Simulation summary

formula  space group  case  functional  remark  result  experiment
VS2  -  sheet, two layers, parallel, S over S  LDA  -  WF 5.8 eV  -
half-Heusler MnCoSb  F-43m, no. 216  -  PBE  -  magnetic moment per atom 1.0 Bohr magnetons per atom  saturation moment per atom 1.33 μB (C1b)
ScAlB2N4  P3m1, no. 156  2 + 2 superlattice  PBE  -  hole effective mass mh* harmonically averaged over directions 0.980 m₀  -
HfTiSiGe  Pmma, no. 51  2 + 2 superlattice  PBEsol  -  N(E) within ~0.4 eV of EF 0.578 states/eV per atom  -
ZrMoN2  P-6m2, no. 187  -  PW91  -  volume per atom 13 Å³ per atom  -
In2TeSe  -  2D form, two layers, parallel, Se over Te  optB88-vdW  doubtful  E_vac − E_CBM 3.9 eV  -
NiClBr  -  sheet, two layers, turned 180°, Cl over Cl  PBE+D3(BJ)  doubtful  valence band maximum below the vacuum level 5.4 eV  -
MnCoSi  P63/mmc  -  RPBE  -  N(E) within ~0.4 eV of EF 0.764 states/eV per atom; spin polarisation near the Fermi level -17.59 %; maximum spin magnetic moment on a single atom 2.109 μ_B  MnCoSi (TiNiSi type, Pnma): ordered moment 3 μB (for Mn, approximate)
MgCdSe2  I-42d  -  LDA  -  calculated Eg 1.3 eV  -
HfTaZr2Nb2N6  P3m1  2 + 2 superlattice  PET-OMat-S (machine-learned potential)  -  volume per atom 11 Å³ per atom  -
Al2SeS  -  2D form, two layers, turned 180°, Se over S  PBE+D3(BJ)  -  a 3.635 Å; ⟨dNN⟩ 2.383 Å; thickness excluding van der Waals radii 13.37 Å; interlayer separation d (center to center) 8.546 Å  -
PbGeZn2O4  P4mm, no. 99  1 + 1 superlattice  rev-vdW-DF2  -  CBM effective mass 0.74 m₀  -